Simulation summary

[DFT-r2SCAN] theta-alumina, complex formed by oxygen-site nitrogen and aluminum-site silicon, in its lowest form at each charge (remark: the supercell may bias an open shell's anisotropy; not checked against measurements): strain derivative of the defect formation energy, dE_f/dε, for biaxial tension in the (001) plane, q = +1, EF at the VBM = -59 meV/%, strain derivative of the defect formation energy under uniaxial tension along [100], charge state +1, Fermi level at the VBM = -28 meV/%
[optB88-vdW//rev-vdW-DF2] Si2H6 adsorbed on Si-terminated PtSi(011) (axes b < a < c) precovered with 3.8 CH2CHCH2 per nm², 1.58 nm² cell (remark: the same calculation in rev-vdW-DF2 missed its lab check on clean surfaces): ΔE_ads (negative for stable adsorption) = -0.52 eV, ΔE_ads relative to the clean surface (positive = weaker adsorption) = -0.08 eV
[DD-r2SCAN] monoclinic ZrO2 (P21/c), Sn on Zr's site, net spin 0 μB at charge 0 and 1 μB at charge -1 (remark: one charge is never the lowest (negative U); from an extrapolated curve; such barriers missed their lab check, and real ones can be far lower): height of the crossing point above the initial-state minimum in the configuration coordinate diagram, electron capture at q = 0 = 0.00 eV, Marcus barrier height for electron trapping at the defect with charge 0 = 0.02 eV
[DFT-PBEsol] bare α-quartz SiO2(0001), closed by siloxane bridges, band of the rock of CH3 bonded to N (the 2nd highest in wavenumber of 4 such; one mode per cell) at the reacting site after the step SiMe3(NMe2) → SiMe3* + NMe2*, 1.4 nm² cell (remark: not checked against measurements; the product may have lower forms): infrared intensity I⊥ (per cell, field perpendicular to the surface plane) = 1.1 km/mol
[DFT-r2SCAN] B on Si's site with added H near the interface of pseudomorphic Si0.75Ge0.25 on Si(001), 0.7 Å into the Si0.75Ge0.25 from interface 1 (remark: one site in one model; shallow levels aren't counted): charge state stable throughout the band gap of Si0.75Ge0.25 = 0.00 e
[HSE06 on r2SCAN geometries] amorphous indium gallium oxide with an atomic In:Ga ratio of 1:2, In atom (bonded to 5 O; 2.52 Å from the defect) at an O vacancy holding two H (charge +2; as one H on metal and a hydroxyl; the missing O was bonded to 2 In and 1 Ga; nearest metals Ga at 1.9 Å, In at 2.7 Å, Ga at 3.0 Å, Ga at 3.2 Å and In at 3.4 Å) (remark: such values missed their lab check, which had only other elements; a learned potential made the glass): QCC C_Q for In-115 = -173 MHz
[RPBE ΔSCF on r2SCAN+rVV10 geometries] pristine Cu(111), C atom (bonded to 3 C) of intact adsorbed (1,3-cyclohexadiene)(methylcyclopentadienyl)iridium, coverage 0.67 per nm² (remark: its lab check passed, but had no case like this; partly dissociated, with a bond stretched by over 18%): binding energy of the C 1s photoemission line (zero at the Fermi level, calibrated using one measured line) = 284.04 eV
[HSE06 ΔSCF on r2SCAN+rVV10 geometries] clean (110)-oriented In0.5Ga0.5As surface, Si atom (in Cl5Si2; bonded to 3 Cl and Si) of reacted Si2Cl6 (split into Cl5Si2 (on As) and Cl (on Ga)), coverage 0.69 per nm² (remark: its lab check passed, but had no case like this; the alloy is an ordered stand-in; other products may be lower): BE(Si 2p3/2) relative to E_vac of the surface prior to adsorption (single-line experimental calibration) = 107.94 eV
[ωB97M-V/SMD//B3LYP-D4] Hf-O bond-breaking step in the wet etch of Hf(OSiH3)2(OH)-OSiH3 (cluster model of Hf silicate) by aqueous HF with H3O⁺, 3 further explicit waters, etchant at 1 mol/L, its parts already together, an alternative to the lowest path found, a path on which the metal first binds the new group (remark: this method missed its lab check; the metal has fewer neighbors than in many solids, so may react far more easily than its film; the metal may hold too few waters; ωB97M-V's barriers on metals are below measured ones; forms with a further bridge, which can be much lower, were left out): Gibbs free energy barrier at 25 °C (largest rise from the reactants or any preceding minimum) = 30.6 kJ/mol
[r2SCAN with HSE06 band edges + a polaron self-interaction correction] α-quartz germanium dioxide, germanium-site niobium, in the growth that favours it most, with chemical potentials relative to the elements of -3.51 eV for Nb and 0 eV for Ge (remark: not checked against measurements): defect formation energy at the valence band maximum (q = 0) = 1.51 eV
[HISS] interstitial hydrogen near the interface between GeO2 and Ge(001), 0.3 Å into the amorphous GeO2 from interface 2, bonded to 1 O at charge +1, bonded to 1 O at charge -1 (remark: one site in one model; one charge is only metastable; includes a wider rearrangement of the stack; the H stays a proton, with its electrons on the stack's own atoms; the same calculation in HSE06 missed its lab check): E(+1/-1) − EV, with EV of Ge = 0.94 eV
[rev-vdW-DF2] reaction Al(C2H5)(Cp)* → Al(Cp)* + C2H5* on Al/Cu-terminated η2-CuAl(001) (axes b < c < a) (remark: this method puts whole depositions too far uphill): surface reaction energy ΔE, each adsorbate in its own cell = -0.10 eV
[ωB97M-V/C-PCM//B3LYP-D4] the aqueous cleavage of the Si-O bond of Si(OSiH3)2(CH3)-OSiH3 (a cluster model of a low-k organosilicate) by HF2⁻ with NH4⁺, 3 further explicit waters, etchant at 1 mol/L, its parts already together, associative path (remark: this method missed its lab check; the change with temperature is unreliable): decadic logarithm of the Eyring–Polanyi rate per bond in s⁻¹ at 80 °C with the pre-formed etchant complex at 1 mol dm⁻³ = 1.3
[DFT-r2SCAN] amorphous Ga-Zn oxide (Ga:Zn = 2:1), Zn atom (bonded to 3 O; to 4 O without the defect; 2.58 Å from the defect) at an O vacancy (charge 0; the missing O was bonded to 2 Ga and 1 Zn; nearest metals Ga at 1.5 Å, Ga at 1.7 Å, Zn at 2.6 Å, Zn at 3.2 Å and Ga at 3.6 Å) (remark: such values missed their lab check; a learned potential made the glass): C_Q(⁶⁷Zn) = 55.6 MHz, electric field gradient asymmetry parameter = 0.18
[DFT-HSE06] zircon-type ZrSiO4, complex formed by oxygen-site fluorine and silicon-site phosphorus, in its lowest form at each charge (remark: the pair may not be bound; not checked against measurements): relaxation volume ΔV_rel of the +2 charge state, Fermi energy at the valence band edge = 1.6 Å^3, relaxation volume (charge state +2, electron reservoir at the CBM) = 10.4 Å^3, strain derivative of the defect formation energy, dE_f/dε, for biaxial tension in the (001) plane, q = +2, EF at the VBM = -40 meV/%, rate of change of the formation energy with uniaxial-stress tensile strain along [100], q = +2, Fermi energy at the valence band edge, lowest value over orientations = -47 meV/%, upper limit over orientations of the formation energy vs. tensile strain slope, uniaxial stress along [100], charge +2, Fermi energy at the valence band edge = 8 meV/%
[HISS] interstitial O near the SiO2/4H-SiC interfaces on both polar faces, 0.3 Å into the 4H-SiC from interface 1, the Si face, (0001), of 4H-SiC against SiO2, bonded to 1 C + 1 Si at charge 0, bonded to 4 Si at charge -2 (remark: one site in one model; its depth differs with its charge; the same calculation in HSE06 missed its lab check): effective correlation energy U (negative for negative-U behavior), charge state -1 = -5.51 eV
[DFT-r2SCAN] zirconium nitride (Fm-3m), freestanding 1.78 nm (110) film, 11 atomic layers (remark: magnetic here, unlike the bulk, perhaps spuriously): max. site magnetic moment = 0.28 μ_B, minimum atomic magnetic moment m_min (negative when opposite to the largest moment) = -0.02 μ_B, Σμ_i over all atoms in the 22-atom cell = 0.53 μ_B
[DFT-HSE06] Ga-on-As substitution close to the interface of a pseudomorphic In0.5Ga0.5As layer on InP(001), 9.6 Å into the In0.5Ga0.5As from interface 2, at a site bonded to 2 Ga + 2 In (remark: one site in one model; this method missed its lab check): effective correlation energy U (negative for negative-U behavior), charge state -1 = 0.30 eV
[DFT-HSE06] arsenic triselenide (C2/m), arsenic-site bismuth, on the 4i site with 3 Se neighbours at a mean 2.47 Å, with the pure elements as reservoirs (remark: not checked against measurements): formation energy with the Fermi level at midgap = -0.60 eV, lowest-formation-energy charge state at midgap = 0.00 e, defect formation energy at the valence band maximum (q = 0) = -0.60 eV
[ωB97M-V//r2SCAN+rVV10 with a CCSD(T) cluster correction] Ge(100)-(2×1), with one OH and one H on each dimer, and every OH on the same side of the row, reaction O-H* + SiH2Cl2 → O-SiH2Cl* + HCl (first ligand exchange), 1.28 nm² cell (remark: not checked against measurements): reactant adsorption energy (negative if bound) = -0.54 eV, reaction energy from separated reactants to separated products = -0.40 eV, energy of the adsorbed products relative to the separated reactants, before desorption = -0.83 eV, energy of desorption of the gaseous product = 0.43 eV
[PBEsol on r2SCAN geometries] tungsten carbide (P-6m2), vacancy-mediated migration of palladium, on W's site, paired with a vacancy of W (remark: not checked against measurements): solute–vacancy binding energy (positive = attractive) = 0.85 eV
[DFT-r2SCAN] amorphous mixed oxide of indium, gallium and zinc in the atomic proportions 1:1:2, Zn atom (bonded to 3 O and 1 H; to 4 O without the defect; 1.88 Å from the defect) at an O vacancy with one H 3.4 Å away (charge -1; as H on metal; the missing O was bonded to 1 Ga and 3 Zn; the metals nearest to the vacant site are Zn at 1.5 Å, Ga at 1.6 Å, Zn at 2.8 Å, Zn at 3.3 Å and Zn at 3.4 Å) (remark: not checked against measurements; a learned potential made the glass; metals trap two of the electrons, and in HSE06 such forms are almost never as stable as charge +1; without the cell's charged background, about 0.2 eV higher per unit of positive charge; with the core hole its sign may differ): Zn 1s binding energy shift without final-state effects, relative to the Zn average in the defect-free film = 0.63 eV, initial-state Zn 1s core-level binding energy shift relative to the same atom in the defect-free structure = 0.78 eV
[r2SCAN on r2SCAN+rVV10 geometries] a-Hf2Si2O5N2, reaction Hf-O + H2 → Hf-H + H-O of one molecule with one Hf-O bond, at one 2.17 Å bond picked as typical, with the attacked Hf bonded to 6 O and 1 N, and the leaving O to 1 Si and 2 Hf at angles of 98° and 121° to the bond (remark: barely checked against measurements; a learned potential made the glass; other bonds change too; probably about 0.2 eV too low, to judge by coupled cluster on molecules; the search is unsure in glasses with a metal; the attacked bond doesn't fully break): transition-state energy relative to the gas-phase molecule and pristine glass = 1.96 eV
[PBEsol at r2SCAN's lattice] gallium phosphide, complex formed by phosphorus-site nitrogen and phosphorus-site oxygen, charge 0, Cs symmetry, local vibrational mode: the 3rd highest of 5: ω_harm (64-site cell, 1 k-point) = 445 cm⁻¹